Computed values

r²SCAN+rVV10 predicts that Bi4PdTe3 (#160) has an elastic shear modulus of 21 GPa and a Young's modulus E of 54 GPa. DFT (r2SCAN) predicts that TlBiO2 (I-4) has an elastic shear modulus of 9 GPa and a Young's modulus E of 24 GPa. DFT (r2SCAN) predicts that AgCuSiTe3 (Cc) has an elastic shear modulus of 21 GPa and a Young's modulus E of 54 GPa. DFT (r2SCAN) predicts that RaAl12O19 (#186) has an elastic shear modulus of 126 GPa and a Young's modulus E of 314 GPa.